Computed values

## Si2 Ti1 in Fddd, No. 70, random distribution of Sb on the Si sublattice, Si-site fraction 18%, overall site fraction 11.9/100
DFT (PBEsol) results
d$_{min}$(Sb–Sb): 2.75 angstrom
shortest Sb–Ti distance: 2.58 angstrom
shortest Sb–Si distance: 2.58 angstrom
d$_{min}$(Ti–Ti): 3.10 angstrom
shortest Ti–Si distance: 2.49 angstrom
d$_{min}$(Si–Si): 2.39 angstrom